Calculated properties

According to DFT (r2SCAN), ZnBeSe2 [Cm, #8] has a max. polar LO freq. of 532 cm⁻¹.

At the DFT (r2SCAN) level, Heusler LaCu2In shows a phonon cut-off frequency ν_max of 154 cm⁻¹, an average phonon frequency of 96 cm⁻¹, a Debye temp. (from avg. phonon frequency) of 185 K, a widest gap in the phonon density of states of 27 cm⁻¹, a phonon zero-point energy EZP of 17.9 meV/atom and a constant-volume specific heat (Cv, 298 K) of 0.257 J/g·K.

According to DFT (r2SCAN), beta-Al2TiO5 (at a temperature of 600 K) has a phonon thermal conductivity of 6.3 W/(m K), a lattice thermal conductivity κ_pure of isotopically pure material of 6.3 W/(m K), a κL at 100 nm grain size of 4.5 W/(m K), a lattice thermal diffusivity of 1.7 mm²/s, a CV of 3.64 MJ/(m³ K) and a heat-capacity-weighted relative anharmonic linewidth (% of phonon frequency) of 5.4.

According to DFT (r2SCAN), Hg3BeS4 [I-42m] (at 300 K) has a frequency ω at which the normalized cumulative κL of 100 nm grains reaches 50% of 37 cm⁻¹ and a frequency ω at which the normalized cumulative κL of 100 nm grains reaches 90% of 225 cm⁻¹.